Calculated properties

Calculations on beta-Ga2O3 (C2/m) containing 1.6×10²¹ rhenium atoms per cubic centimeter in place of 4.17% of its gallium atoms (periodic supercell, dopant charge state q = 0, site next to 6 O, undoped r2SCAN cell parameters, site point group m, SOC not included) with HSE06 on r²SCAN geometries (remark: not checked against measurements; other states lie between the host-like edges) yield a theoretical lowest unoccupied minus highest occupied band energy in the doped supercell over the k-point set of 0.199 eV.

With LAK ΔSCF on r²SCAN geometries, we obtain for a Ga atom (neighbours O at 1.82, 1.95 and 1.98 Å; H at 1.56 Å; nearest metal Zn at 3.08 Å; 1.56 Å from the defect) at an O vacancy holding one H (charge -1; as H on metal; the missing O was bonded to 3 Ga; nearest metals Ga at 1.7 Å, Ga at 2.0 Å, Ga at 2.2 Å, Ga at 3.0 Å and Zn at 3.3 Å) in amorphous InGaZnO4 (cooled at 3 K/ps) (remark: not checked against measurements; a learned potential made the glass; metals trap two of the electrons, and in HSE06 such forms are almost never as stable as charge +1; without the cell's charged background, about 0.2 eV higher per unit of positive charge) a Ga 2p chemical shift in binding energy, referenced to the average of all Ga sites in the defect-free film of -0.36 eV.

Calculations on an In atom (neighbours O at 2.06, 2.08, 2.15, 2.24, 2.40 and 2.56 Å; nearest metal Ga at 3.06 Å; 5.25 Å from the defect) at an O vacancy holding one H (charge 0; as H on metal; the missing O was bonded to 3 In and 1 Ga; nearest metals Ga at 2.1 Å, In at 2.5 Å, In at 2.7 Å, In at 3.2 Å and In at 3.2 Å) in amorphous In-Ga mixed oxide with a molar In-to-Ga ratio of 1:1 with LAK on r²SCAN geometries (remark: not checked against measurements; a learned potential made the glass; the isotropic part lacks core polarization; this form is never the stable one in HSE06) yield an isotropic hyperfine parameter a for In-115 of 23.3 MHz, a ¹¹⁵In hyperfine interaction along the principal axis of weakest coupling of 19.6 MHz, an intermediate-magnitude principal value of the ¹¹⁵In hyperfine tensor of 20.1 MHz and a ¹¹⁵In A-tensor principal value (largest by absolute value) of 30.2 MHz.

Calculations on a nitrogen-on-oxygen substitution adjacent to a vacancy on the oxygen sublattice in magnesium oxide (Fm-3m) (charge +2, spin 1/2, about C2 symmetry, nucleus: O with 6 Mg at 2.09 to 2.12 Å, 3.03 Å from the atom with the most spin, mean of 2 alike) with DD-PBE0 on HSE06 geometries yield a ¹⁷O isotropic hyperfine coupling constant of -2.98 MHz, an anisotropic part b of the ¹⁷O hyperfine interaction (A∥ = a_iso + 2b) of -2.50 MHz, an e²qQ/h for ¹⁷O of -0.18 MHz and a Voronoi spin population of the atom of 0.012 electrons.

With LAK on r²SCAN geometries, we obtain for a Ga atom (bonded to 4 O at 1.83 to 1.91 Å) (the highest in coupling of 3 such) in amorphous In-Ga-Zn oxide (In:Ga:Zn = 1:4:1) (defect-free, quenched sample 8) (remark: such values missed their lab check; a learned potential made the glass) a ⁷¹Ga C_Q of 12.0 MHz.

Calculations on an O atom (bonded to 3 In and 1 Ga; 3.99 Å from the defect) at an O vacancy (charge +2; the missing O was bonded to 2 In and 1 Ga; nearest metals Ga at 1.8 Å, In at 2.0 Å, In at 2.5 Å, In at 3.4 Å and Zn at 3.5 Å) in a-In–Ga–Zn–O with cation ratio In:Ga:Zn = 3:1:1 with LAK on r²SCAN geometries (remark: such values missed their lab check; a learned potential made the glass; includes a lasting rearrangement of the glass) yield a ¹⁷O quadrupolar coupling constant C_Q of -1.61 MHz.

With transition-state theory on RPBE, we obtain for the Fe monomer at an A step (square microfacet) on Ni(111) (remark: the same calculation in r2SCAN+rVV10 missed its lab check on barriers; the prefactor is assumed, and may be tenfold off) a push-out rate per path for descending the step at 25 °C of 9.8e+06 s⁻¹, a push-out rate per path for descending the step at 100 °C of 1.2e+08 s⁻¹, a push-out rate per path for descending the step at 250 °C of 2e+09 s⁻¹ and a push-out rate per path for descending the step at 400 °C of 9.9e+09 s⁻¹.

With harmonic transition-state theory on optB88-vdW//rev-vdW-DF2, we obtain for SiH2Cl2* → SiH2Cl* + Cl* on Co/Si-terminated CoSi(100) with 2.6 acac per nm² (1.56 nm² cell, acac: acetylacetonate) (remark: the same calculation in rev-vdW-DF2 missed its lab check on clean surfaces' barriers; it may split as it lands; the barrier may be too low, as DFT didn't follow the whole path) a 200 °C forward rate constant, log10(k/s⁻¹) of 0.2, a 300 °C forward rate constant, log10(k/s⁻¹) of 2.2 and a 400 °C forward rate constant, log10(k/s⁻¹) of 3.6.

With RPBE on rescaled r²SCAN geometries, we obtain for an extra Cl atom in amorphous W64B20N16 (in one cell, at the highest saddle of the easiest endless path, with nearby atoms W 2.22, W 2.27, W 2.28, W 2.42, W 2.62 Å away, without zero-point energy) (remark: not checked against measurements; a most stable site has a host atom moved to another place, and a lower one may have been missed; for H in metallic glasses such barriers are mostly above the measured ones; a learned potential made the glass) an Ea for diffusion of 3.85 eV.

With HISS, we obtain for N_O point defect close to the interface of amorphous Al2O3 on amorphous InGaZnO4 (2.7 Å from interface 2 in a-InGaZnO4, coordinated by 1 Ga, 2 In and 1 Zn) (remark: one site in one model; a metastable level in HSE06; includes a wider rearrangement of the stack; the same calculation in HSE06 missed its lab check) a (0/-1) charge transition level above the VBM of amorphous InGaZnO4 of 1.89 eV.

With rev-vdW-DF2, we obtain for the band of the antisymmetric deformation of SiH3 bonded to Si (2 modes per cell) at the reacting site after the step SiH3Cl(g) → SiH3* + Cl* (at two bonded surface atoms (bare Si and bare Si)) on otherwise H-covered Si(110) (1.3 nm² cell) (remark: not checked against measurements; the product may have lower forms) an IIR per cell (E ⊥ surface) of 2.5 km/mol.

Calculations on a Si vacancy with 3 N in place of 3 C beside it near the interface of SiO2 on the polar faces of 4H-SiC (4H-SiC(0001) Si-face/SiO2, interface no. 1, 3.2 Å on the semiconductor side) with HISS (remark: one site in one model; the defect moves or rebonds away from this site; not checked against measurements) yield a passivation reaction energy (negative if exothermic) exchanging atoms with N2 molecules and graphite (Fermi level at mid-gap of 4H-SiC) of -9.58 eV.

Calculations on an NbOI2-type monolayer of NbOClI (Cl above, I below) (structure relaxed starting from a polar configuration) with r²SCAN+rVV10 (remark: this method missed its lab check) yield a polar metal displacement dM along the metal–oxygen chain of 0.109 Å.

With rev-vdW-DF2, we obtain for the reaction IrF6* → IrF5* + F* on Si-terminated IrSi(011) (axes b < a < c) precovered with 7.6 Si per nm² (1.57 nm² cell) (remark: this method missed its lab check on clean surfaces' barriers; the surface itself rearranges; an adsorbed state may be short-lived; it may split as it lands; further bonds break past the saddle) an ETS − EIS, with the adsorbed reactant as initial state of 0.09 eV.

With ωB97X-D3(BJ), we obtain for the gas-phase reaction RuCp2 + Si(OCH3)(OSiH3)3 → Ru(CH3O)Cp + Si(OSiH3)3(cyclo[CHCHCHCHCH]) (second reactant: a molecular model of a methoxy group; surface modeled: silica) (remark: another of the model's groups binds in the highest saddle, which may lie too low) a S(TS) − ΣS(isolated starting reactants) at 298 K and 1 bar for step 2 of 2 on the singlet path of -243.6 J/(mol K) and a ZPE correction to the TS enthalpy relative to the isolated reactants (singlet surface, step 2 of 2) of 3.9 kJ mol⁻¹.

Calculations on an ordered monolayer of the silanetriol C10H7F17O3Si (O-H* + R-Si(OH)3 → O-Si(OH)2R* + H2O, R = 1H,1H,2H,2H-perfluorodecyl) on 4H-SiC(0001), with one OH on each top Si atom (coverage 3.49 molecules nm⁻², 2 per surface cell) with rev-vdW-DF2 (remark: this kind of calculation missed its lab check; on the hexagonally stacked one of this polytype's two terraces; such tilts were far too large; the silanes aren't cross-linked) yield an average chain tilt angle with respect to the surface normal of 19 deg.